HSE06+D3 gives hydrogen bromide phase III a calculated energy gap of 6.0 eV.

MACE-MPA-0 (machine-learned potential) predicts that Hf2N2Se in Immm has a bulk modulus B of 104 GPa.

DFT (LDA) predicts that Cu4Si in I-42m has a mean density of states in a window of roughly ±0.2 eV centred on EF of 0.161 states/eV per atom.

DFT (PBEsol) gives BaCF in C2/m ((001) plane strained biaxially by +2.4%, remaining dimensions unchanged) an εs of 10.

r²SCAN+rVV10 predicts that ZrNi2Si2 in I4/mmm has a mean density of states in a window of roughly ±0.2 eV centred on EF of 0.536 states/eV per atom.

DFT (r2SCAN) predicts that SrAuAs in P6_3/mmc has a mass per unit volume of 8.028 g/cc, a mean distance to the closest neighbouring atom of 2.846 Å, a unit cell dimension a of 4.489 Å, a c lattice constant of 8.522 Å and a mean distance between the gold site and the 3 closest atoms of 2.592 Å.

rMS-RPBEl gives LaInO in P4/nmm a calculated energy gap of 0.0 eV.

vdW-DF3-opt1 gives C3BrN in P2_1/m (remark: doubtful: it relaxed to a cell whose proportions differ from the given one's by over 8%) an electron band mass of 0.91 m0.

DFT (LDA) gives ordered Hf0.5Zr0.5PtGa2 in Amm2 (at 8 GPa) a mean density of states in a window of roughly ±0.2 eV centred on EF of 0.365 states/eV per atom.

optPBE-vdW predicts that MgAgGaSe2S in P1 has a mean atomic volume of 25 Å^3/atom.

DFT (PBEsol) predicts that Mo2BSn in P6_3/mmc has a mean density of states in a window of roughly ±0.2 eV centred on EF of 0.662 states/eV per atom, a polycrystalline shear modulus in the Voigt-Reuss-Hill approximation of 91.06 GPa, an E_Hill of 235.0 GPa, an elastic modulus C11 of 278.9 GPa, an elastic modulus C12 of 124.4 GPa and an elastic modulus C13 of 142.7 GPa.

hybrid DFT (HSE06) gives beryllium monosulfide (BeS) in P4_2/mnm (biaxially strained by +3% in the (001) plane) a calculated direct gap Eg,dir of 5.141 eV.

PET-OMat-S+D3(BJ) (machine-learned potential) gives YHgNS in R-3m a mean atomic volume of 19 Å^3/atom.

PET-OMAD-S (machine-learned potential) predicts that ordered Mg0.25Cd0.25Zn0.5Se in I-42m has a bulk modulus B of 55 GPa.

MACE-MPA-0 (machine-learned potential) gives ordered Cd0.5Zn0.5GeBi2 in I-4 (biaxially strained by -1.5% in the (001) plane) a mean atomic volume of 34 Å^3/atom.

DFT (PBEsol) gives Sc2InYN4 in P2/m a bulk modulus B of 190 GPa.

PBEsol+SOC gives BaSrZnSi in R3m a mean density of states in a window of roughly ±0.2 eV centred on EF of 0.526 states/eV per atom and a mean carrier speed at the Fermi energy of 2.619 10⁵ m/s.

rev-vdW-DF2 gives Cs2AcLaSe2S2 in P2/m a formation energy of -1.9 eV atom⁻¹.

DFT (r2SCAN) gives PdNiIn2 in Fm-3m a unit cell dimension a of 6.398 Å, a mass per unit volume of 10.01 g/cc and a mean distance to the closest neighbouring atom of 2.771 Å.

GW (G0W0 from r²SCAN) predicts that Ga2In2TeS3Se2 in P1 has a calculated energy gap of 2.3 eV.

PET-MAD-S 1.6 (machine-learned potential) gives La3YSc4Sb4 in I4mm (remark: without LO-TO splitting) a highest Γ-point phonon frequency of 237 cm^-1.

SOGGA11 predicts that In2Al4N5As in Cm has a formation energy of -0.6 eV atom⁻¹.

N12 predicts that Mg6S5 in C2/m has a hole eff. mass (directional harmonic avg.) of 0.612 m0.

PET-MAD-S 1.6 (machine-learned potential) gives InSnBr3 in C2/m a bulk modulus B of 11 GPa.